Relaxed structures from a DFT study of Si on Al's site in a stack of amorphous Al2O3 between Mo(110) electrodes with 6.2 more O per nm²

They can include metastable forms and reference structures, such as a clean host or a free molecule. Learned potentials proposed many of the starting structures, and made any amorphous part.

A periodic cell (Al65Mo80O113Si), relaxed in r2SCAN:
259
Lattice="10.3305 0 0 -0.961 10.8722 0 -0.2995 -0.2662 28.168" pbc="T T T"
Mo 1.624 2.445 0.015
Mo 9.382 2.965 0.025
Mo 6.521 3.828 0.049
Mo 4.09 4.503 0.026
Mo 8.798 5.821 0.033
Mo 0.976 7.805 -0.002
Mo 6.88 1.125 0.124
Mo 4.26 1.68 0.124
Mo 1.07 5.276 0.104
Mo 3.428 9.938 0.074
Mo 0.834 10.615 0.116
Mo 3.578 7.234 0.195
Mo -0.446 9.562 2.14
Mo 7.275 10.173 2.138
Mo 2.946 0.716 2.23
Mo 7.952 2.017 2.229
Mo 2.683 3.442 2.192
Mo 7.699 4.781 2.2
Mo 2.431 6.145 2.231
Mo -0.217 6.881 2.232
Mo 7.461 7.518 2.181
Mo 4.845 8.169 2.207
Mo 0.296 1.397 2.259
Mo 5.322 2.719 2.276
Mo 0.011 4.081 2.256
Mo 5.076 5.448 2.269
Mo 2.164 8.877 2.283
Mo 4.627 10.826 2.264
Mo 9.412 0.371 4.427
Mo 6.297 6.487 4.423
Mo 1.001 7.862 4.428
Mo 8.676 8.55 4.441
Mo 6.813 1.041 4.477
Mo 4.148 1.718 4.478
Mo 1.497 2.411 4.458
Mo 9.173 3.114 4.465
Mo 6.549 3.741 4.475
Mo 3.894 4.446 4.456
Mo 1.234 5.158 4.464
Mo 8.922 5.816 4.473
Mo 3.643 7.177 4.465
Mo 6.052 9.213 4.467
Mo 3.429 9.881 4.474
Mo 0.761 10.562 4.464
Mo 5.064 5.426 6.635
Mo 7.484 7.551 6.629
Mo -0.445 9.576 6.632
Mo 2.972 0.681 6.726
Mo 0.296 1.41 6.67
Mo 7.994 2.029 6.725
Mo 5.382 2.69 6.692
Mo 2.693 3.409 6.657
Mo 0.029 4.111 6.713
Mo 7.71 4.792 6.689
Mo 2.435 6.13 6.666
Mo -0.233 6.853 6.722
Mo 4.865 8.132 6.71
Mo 2.213 8.839 6.723
Mo 7.248 10.237 6.749
Mo 5.631 -0.058 6.796
Mo 8.821 5.962 8.77
Mo 6.143 6.22 8.792
Mo 0.975 7.981 8.819
Mo 9.685 0.492 8.881
Mo 4.205 1.637 8.864
Mo 1.571 2.371 8.904
Mo 9.22 3.317 8.915
Mo 6.648 3.593 8.932
Mo 3.949 4.266 8.857
Mo 1.341 5.127 8.858
Mo 6.05 8.819 8.947
Mo 8.76 8.768 8.91
Mo 0.909 10.544 8.902
Mo 3.543 9.706 8.979
Mo 6.873 1.093 9.14
Mo 3.571 7.103 9.064
O 7.49 7.401 10.049
O -0.303 5.001 10.146
O 1.732 6.673 10.244
O 7.13 10.328 10.153
O 5.027 0.362 10.271
O 2.626 1.172 10.256
O -0.044 2.173 10.305
O 2.312 3.867 10.261
O 4.582 5.709 10.271
O 4.555 8.497 10.547
O 6.539 4.218 10.974
Al 0.231 6.516 11.362
O 7.286 1.48 11.51
Al 3.711 0.355 11.586
Al 2.753 3.188 11.794
Al 5.287 5.157 11.828
Al 7.6 7.239 11.812
Al 8.168 -0.002 11.881
Al -0.065 2.164 12.075
Al 7.33 3.103 12.065
O 0.446 8.176 12.124
O 4.015 2.025 12.199
O 8.924 6.192 12.161
O 9.883 0.443 12.273
O 5.928 6.785 12.325
O 8.042 8.899 12.313
Al 4.619 8.142 12.383
Al -0.394 9.775 12.44
O 1.298 10.448 12.364
O 9.019 3.355 12.573
O 3.689 4.549 12.645
O 3.693 9.917 12.629
O 0.893 5.486 12.702
O 3.084 7.292 12.722
Al 2.015 8.811 12.797
O 1.435 2.719 12.916
O 6.094 3.822 13.331
Al 9.582 4.903 13.365
Al 2.498 5.75 13.368
O 6.58 10.521 13.577
Al 4.7 2.671 13.669
Al 7.785 9.312 14.048
Al 4.787 10.453 14.057
O 5.049 8.582 14.159
O 5.654 1.367 14.294
O -0.806 9.612 14.277
O 8.175 5.368 14.432
O 1.766 8.645 14.529
Al 1.77 3.206 14.764
O 0.105 4.083 14.829
O 3.423 2.463 14.929
Al 6.792 4.343 14.916
O 2.287 5.079 15.018
O 7.416 7.954 15.063
O 8.021 3.074 15.445
O -0.161 6.955 15.431
Al 0.198 8.721 15.44
Al 8.43 6.612 15.593
Al 5.625 7.702 15.62
O 3.717 10.507 15.587
O 5.891 5.854 15.653
Al 2.861 9.038 15.845
Al 4.774 1.484 15.931
O 5.585 3.392 16.111
Al 0.834 5.581 16.094
O 1.013 2.317 16.255
Al 9.64 3.189 16.263
O 3.922 7.737 16.359
O 1.388 9.311 16.789
Al 7.149 2.676 16.925
O 6.345 9.136 17.022
O 9.216 9.115 16.998
O 6.222 1.163 17.062
O -0.404 4.734 17.176
Al 5.591 4.968 17.234
O 8.105 6.662 17.314
O 1.738 6.428 17.431
O 3.533 1.3 17.644
O 8.796 2.151 17.602
Al 1.754 1.712 17.719
Al 7.783 8.352 17.681
O 7.145 4.265 17.813
Al 3.584 6.709 17.763
O 3.873 4.824 17.924
Al 5.764 10.556 17.862
Al 0.207 9.589 17.986
O 5.435 6.647 18.12
Al 8.698 5.285 18.491
O 4.19 10.044 18.519
O 1.15 0.324 18.63
Si 4.223 0.467 18.891
O 1.686 2.996 18.951
Al 1.152 6.863 19.058
O 7.561 0.364 19.295
Al 8.485 1.992 19.329
Al 2.967 4.185 19.264
O 2.971 7.63 19.251
O -0.517 6.487 19.453
O 7.563 8.234 19.481
O 0.38 8.69 19.496
Al 6.274 6.881 19.639
O 9.268 3.824 19.72
O 2.26 10.407 19.816
O 5.082 1.346 19.913
O 7.48 5.688 19.913
O 2.04 5.518 20.023
O 7.117 2.779 20.238
Al 0.439 3.054 20.211
Al 3.376 9.067 20.231
O 9.952 1.448 20.317
Al 9.155 7.948 20.413
Al 0.531 10.58 20.417
O 3.79 3.517 20.667
O 4.911 6.663 20.75
Al 6.529 0.401 20.801
Al 7.737 4.318 20.934
Al 3.151 6.54 20.986
Al 5.443 2.852 21.055
O 4.769 9.664 21.13
O -0.92 9.785 21.259
O 2.586 8.115 21.666
Al 9.506 0.491 21.83
O 2.027 0.646 21.768
O 1.1 3.521 21.813
O 6.101 4.411 21.858
O 6.915 10.579 21.922
O 6.045 1.545 22.154
O 9.054 7.53 22.187
Al 2.875 3.794 22.273
O 8.863 4.712 22.273
O 8.9 2.117 22.43
O 3.442 5.486 22.403
Al 5.31 5.935 22.442
Al 5.879 9.208 22.48
O 6.257 7.501 22.658
Al -0.382 3.467 22.847
Al 2.967 0.835 23.197
Al 7.371 1.936 23.229
O 3.661 2.511 23.172
Al -1.018 9.149 23.156
Al 8.907 6.134 23.289
O -0.096 0.124 23.443
Al 2.187 8.522 23.36
O 2.827 10.145 23.659
O 0.49 8.544 23.864
O 5.322 9.224 24.165
O 7.123 3.309 24.288
O 0.02 5.751 24.259
O 5.132 5.926 24.319
O 7.883 9.004 24.31
O 0.124 2.993 24.415
O 7.583 6.137 24.423
O 7.367 0.841 24.59
O 2.501 7.27 24.574
Al 6.573 7.679 24.57
O 2.189 1.287 24.735
Al 0.459 1.234 24.756
O 2.551 4.289 24.767
Al 4.101 10.251 24.973
Al 3.536 2.636 25.149
Al 6.432 4.792 25.05
Al 3.472 5.834 25.065
Al 0.681 7.223 25.21
O 4.835 1.122 25.26
Al 7.472 10.492 25.277
Al 0.822 4.424 25.353
Al 6.281 2.152 25.478
O 5.095 3.565 25.604
O 9.873 0.397 25.978
O 1.222 5.927 26.41
O 6.568 7.746 26.441
O -0.383 8.038 26.436
O 4.101 9.409 26.497
O 6.988 4.985 26.797
O 4.046 5.862 26.762
O 7.269 2.319 26.938
O 2.975 2.646 26.938
O 0.343 3.476 26.851
O 6.712 10.423 26.916
Mo 8.365 7.92 27.881
Mo 5.861 6.359 27.972
Mo 5.656 8.927 27.987
Mo 9.36 0.259 28.09

A periodic cell (Al65Mo80O113Si), relaxed in HSE06:
259
Lattice="10.3305 0 0 -0.961 10.8722 0 -0.2995 -0.2662 28.168" pbc="T T T"
Mo 1.62 2.454 0.04
Mo 4.119 4.5 0.04
Mo 8.798 5.845 0.044
Mo 0.967 7.793 0.028
Mo 4.255 1.696 0.142
Mo 9.402 2.949 0.053
Mo 6.524 3.829 0.071
Mo 1.051 5.29 0.136
Mo 3.447 9.915 0.114
Mo 6.885 1.154 0.154
Mo 3.595 7.231 0.222
Mo 0.831 10.629 0.155
Mo 2.949 0.714 2.226
Mo 7.943 2.013 2.241
Mo 2.689 3.435 2.197
Mo 7.692 4.789 2.209
Mo 2.427 6.14 2.239
Mo 7.46 7.521 2.201
Mo 4.837 8.166 2.221
Mo -0.439 9.571 2.159
Mo 7.269 10.175 2.16
Mo 0.295 1.399 2.275
Mo 5.319 2.721 2.285
Mo 0.002 4.078 2.258
Mo 5.07 5.438 2.281
Mo -0.219 6.886 2.251
Mo 2.154 8.869 2.298
Mo 4.617 10.82 2.272
Mo 9.411 0.374 4.424
Mo 3.896 4.446 4.449
Mo 6.296 6.49 4.424
Mo 1.002 7.86 4.419
Mo 6.819 1.049 4.475
Mo 4.149 1.717 4.479
Mo 1.497 2.408 4.454
Mo 9.176 3.119 4.465
Mo 6.55 3.741 4.474
Mo 1.238 5.16 4.467
Mo 8.925 5.812 4.478
Mo 3.642 7.174 4.466
Mo 8.67 8.551 4.451
Mo 6.049 9.216 4.468
Mo 3.431 9.879 4.468
Mo 0.754 10.559 4.468
Mo 5.07 5.428 6.631
Mo 7.486 7.555 6.609
Mo -0.451 9.57 6.615
Mo 2.973 0.675 6.713
Mo 0.292 1.416 6.662
Mo 7.987 2.026 6.703
Mo 5.38 2.688 6.683
Mo 2.694 3.411 6.651
Mo 0.025 4.104 6.705
Mo 7.707 4.801 6.679
Mo 2.428 6.124 6.65
Mo -0.243 6.853 6.718
Mo 4.865 8.136 6.693
Mo 2.203 8.834 6.719
Mo 7.241 10.238 6.724
Mo 4.661 10.804 6.78
Mo 8.811 5.948 8.738
Mo 9.69 0.488 8.847
Mo 4.195 1.635 8.843
Mo 3.905 4.262 8.838
Mo 1.333 5.127 8.836
Mo 6.114 6.245 8.772
Mo 0.974 7.99 8.793
Mo 1.58 2.375 8.884
Mo 9.217 3.333 8.888
Mo 6.635 3.585 8.9
Mo 6.032 8.805 8.917
Mo 8.728 8.795 8.885
Mo 3.547 9.712 8.946
Mo 0.89 10.562 8.864
Mo 3.565 7.114 9.033
Mo 6.846 1.14 9.122
O 7.493 7.389 10.002
O -0.309 4.988 10.101
O 7.207 10.276 10.097
O 5.015 0.357 10.235
O 2.626 1.159 10.213
O 2.296 3.865 10.235
O 4.583 5.706 10.216
O 1.723 6.67 10.2
O -0.049 2.166 10.259
O 4.526 8.49 10.504
O 6.51 4.191 10.943
Al 0.226 6.507 11.333
O 7.306 1.451 11.433
Al 3.703 0.339 11.553
Al 8.191 -0.034 11.824
Al 2.75 3.18 11.766
Al 5.273 5.152 11.78
Al 7.601 7.223 11.765
Al -0.066 2.152 12.033
Al 7.325 3.075 12.014
O 8.918 6.172 12.126
O 0.448 8.158 12.112
O 9.892 0.427 12.237
O 4.001 2.008 12.178
O 5.92 6.78 12.272
O 8.047 8.876 12.285
O 1.3 10.429 12.338
Al 4.606 8.134 12.351
Al -0.391 9.755 12.414
O 9.009 3.333 12.541
O 3.686 4.547 12.607
O 3.693 9.899 12.603
O 0.884 5.472 12.673
O 3.077 7.282 12.708
Al 2.009 8.798 12.787
O 1.43 2.714 12.885
O 6.102 3.792 13.31
Al 9.576 4.883 13.34
Al 2.486 5.736 13.338
O 6.575 10.496 13.515
Al 4.703 2.65 13.643
Al 7.779 9.294 14.014
Al 4.786 10.434 14.029
O 5.048 8.566 14.137
O 5.658 1.348 14.271
O -0.814 9.597 14.255
O 8.178 5.364 14.414
O 1.763 8.647 14.52
Al 1.77 3.203 14.75
O 0.102 4.065 14.811
O 3.432 2.462 14.908
Al 6.799 4.326 14.896
O 2.276 5.077 14.992
O 7.414 7.955 15.059
O 8.031 3.075 15.448
O -0.162 6.955 15.429
Al 0.192 8.722 15.433
O 5.904 5.85 15.645
Al 8.427 6.604 15.584
Al 5.626 7.695 15.605
O 3.725 10.5 15.568
Al 2.862 9.036 15.834
Al 4.793 1.475 15.912
O 5.596 3.388 16.1
Al 0.839 5.588 16.087
O 1.03 2.329 16.263
Al 9.648 3.194 16.262
O 3.93 7.739 16.358
O 1.387 9.312 16.777
Al 7.156 2.681 16.924
O 6.361 9.149 17.033
O 9.228 9.114 16.998
O 6.232 1.163 17.053
O -0.396 4.74 17.166
Al 5.603 4.971 17.226
O 8.111 6.661 17.307
O 1.751 6.428 17.432
O 8.8 2.161 17.608
O 3.541 1.296 17.655
Al 1.766 1.716 17.728
Al 7.792 8.35 17.676
O 7.149 4.266 17.812
Al 3.597 6.714 17.769
O 3.887 4.829 17.928
Al 5.775 10.565 17.871
Al 0.218 9.591 17.986
O 5.444 6.646 18.12
Al 8.706 5.289 18.487
O 4.205 10.053 18.534
O 1.161 0.325 18.638
Si 4.234 0.47 18.902
O 1.699 2.999 18.964
Al 1.167 6.864 19.061
O 7.564 0.379 19.306
Al 8.49 2.005 19.336
Al 2.981 4.19 19.267
O 2.982 7.636 19.264
O -0.503 6.492 19.453
O 7.577 8.227 19.477
O 0.387 8.696 19.5
Al 6.286 6.877 19.637
O 9.281 3.83 19.724
O 2.272 10.411 19.827
O 5.093 1.353 19.921
O 7.497 5.691 19.913
O 2.06 5.524 20.026
O 7.13 2.795 20.245
Al 0.446 3.055 20.221
O 9.95 1.456 20.335
Al 3.382 9.072 20.255
Al 9.161 7.948 20.419
Al 0.538 10.575 20.428
O 3.806 3.518 20.669
Al 6.534 0.407 20.814
O 4.931 6.673 20.762
Al 7.753 4.329 20.945
Al 3.17 6.544 20.992
Al 5.464 2.864 21.055
O 4.77 9.676 21.154
O -0.917 9.784 21.27
O 2.599 8.113 21.688
Al 9.507 0.494 21.846
O 2.035 0.629 21.786
O 1.106 3.522 21.821
O 6.114 4.424 21.862
O 6.915 10.584 21.939
O 6.055 1.562 22.161
O 9.047 7.532 22.201
Al 2.887 3.791 22.261
O 8.875 4.717 22.293
O 3.451 5.481 22.403
O 8.899 2.12 22.46
Al 5.313 5.937 22.465
Al 5.874 9.223 22.514
O 6.232 7.515 22.704
Al -0.372 3.467 22.863
Al 2.953 0.837 23.227
O 3.638 2.518 23.196
Al -1.021 9.152 23.173
Al 7.365 1.947 23.256
Al 8.903 6.139 23.316
Al 2.183 8.518 23.385
O -0.091 0.125 23.455
O 2.815 10.144 23.694
O 0.484 8.536 23.884
O 5.325 9.252 24.201
O 7.094 3.315 24.317
O 0.003 5.76 24.306
O 5.117 5.911 24.342
O 7.878 9.014 24.331
O 0.123 3.002 24.437
O 7.57 6.14 24.443
O 7.351 0.853 24.62
O 2.494 7.268 24.602
Al 6.574 7.691 24.599
Al 0.445 1.237 24.776
O 2.175 1.293 24.761
O 2.544 4.297 24.82
Al 4.094 10.271 25.001
Al 6.418 4.8 25.089
Al 3.466 5.835 25.106
Al 3.519 2.647 25.178
Al 0.674 7.229 25.248
O 4.817 1.141 25.281
Al 7.448 10.494 25.308
Al 0.815 4.431 25.392
Al 6.267 2.161 25.514
O 5.083 3.574 25.659
O 9.855 0.398 25.993
O 1.217 5.939 26.453
O 6.564 7.752 26.475
O -0.382 8.047 26.482
O 4.116 9.468 26.54
O 6.989 4.992 26.841
O 4.055 5.87 26.8
O 0.331 3.481 26.89
O 7.269 2.331 26.967
O 2.959 2.653 26.979
O 6.722 10.431 26.965
Mo 8.372 7.899 27.908
Mo 5.857 6.377 28
Mo 5.654 8.933 28.016
Mo 9.355 0.287 28.103
